Calculated properties

[TASK] N-for-Si substitution near the Si4O5N2/Si(001) interface, Si side of interface 1, d = 3.9 Å (remark: one site in one model; shallow levels aren't counted): thermodynamically stable charge state with the Fermi level at the Si valence band maximum = 0.00 e, equilibrium defect charge for the Fermi level at E_C of Si = -1 e
[TASK] HfO2/SiO2/Si(110), Si dangling bond (backed by three Si, a centre of the Pb family) near the interface, at a depth of 0.6 Å in Si, measured from interface 4 between its lower (110) face and SiO2 (remark: one site in one model; shallow levels aren't counted): thermodynamically stable charge state with the Fermi level at the Si valence band maximum = 0.00 e, equilibrium defect charge for the Fermi level at E_C of Si = -1 e
[HSE06] interstitial H near the interface of ZrO2/SiO2 on Si(001), 2.4 Å into the amorphous ZrO2 from interface 2, the first interface of SiO2 with ZrO2, bonded to 1 O at charge +1, bonded to 2 Zr at charge -1 (remark: one site in one model; shallow levels aren't counted): thermodynamically stable charge state with the Fermi level at the Si valence band maximum = 1 e, equilibrium defect charge for the Fermi level at E_C of Si = -1 e